First-principles data

Calculations on an atomically thin sheet of Hf₂ZrTi₂S₁₀ with DFT (PBEsol) (remark: doubtful) yield a mean electron mass of 0.48 electron masses. With PBE+D3(BJ), we obtain for SnSSe in #12 a volume of 24.2 Å³ per atom. Calculations on TiNbAl6 in Cmmm with DFT (PBEsol) yield a volume of 15.6 Å³ per atom. With DFT (PBE), we obtain for CuAu-I ordered InGaAs₂ in #115 a volume of 26.7 Å³ per atom. Calculations on CdSn₂ZnO₄ in #44 with MACE-MPA-0+D3(BJ) (machine-learned potential) (remark: without LO-TO splitting) yield a top optical phonon of 530 cm⁻¹. With PBE+D3(BJ), we obtain for MoReS₃Te in #156 (under 1.5 GPa) a volume of 18.5 Å³ per atom. With DFT (PBE), we obtain for FeCoPd2 in Fm-3m a density of states within about 0.2 eV of the Fermi level of 1.465 states/eV per atom, a mean Fermi velocity of 2.244 10⁵ m/s, a spin polarisation near the Fermi level of -86.67 % and a largest spin moment on one atom of 3.066 μB. Calculations on In₂Al₃As₅ in #160 ((0001)-plane biaxial strain: -4.5%, cell clamped out of plane) with DFT (PBEsol) yield a mean electron mass of 0.32 electron masses.